Within DFT-r2SCAN, an O atom (bonded to 2 In and 2 Ga; 2.91 Å from the defect) at interstitial H (charge -1; as a hydroxyl; nearest metals Ga at 2.4 Å, Ga at 2.4 Å, Ga at 2.6 Å, In at 2.9 Å and In at 3.1 Å) in In-Ga-O in the amorphous phase (In:Ga at. ratio 1:1) (remark: not checked against measurements; a learned potential made the glass; it may ionize in a larger cell; metals trap two of the electrons, and in HSE06 such forms are almost never as stable as charge +1; includes a lasting rearrangement of the glass; without the cell's charged background, about 0.2 eV higher per unit of positive charge; with the core hole its sign may differ) is found to have an O 1s binding energy shift in the initial-state approximation, relative to the O mean in the pristine film of -0.33 eV and an initial-state oxygen 1s core-electron binding energy minus that of the same atom without the defect of -0.44 eV.

An O atom (bonded to 3 In and 1 Zn; 3.54 Å from the defect) at interstitial H (charge +1; as a hydroxyl; nearest metals Zn at 2.3 Å, In at 2.6 Å, In at 2.7 Å, In at 2.8 Å and In at 2.8 Å) in In-Zn-O in the amorphous phase (In:Zn at. ratio 2:1) was studied in DFT-r2SCAN (remark: not checked against measurements; a learned potential made the glass; without the cell's charged background, about 0.2 eV higher per unit of positive charge; with the core hole its sign may differ), where its O 1s binding energy shift in the initial-state approximation, relative to the O mean in the pristine film equals 0.32 eV and its initial-state oxygen 1s core-electron binding energy minus that of the same atom without the defect equals 0.27 eV.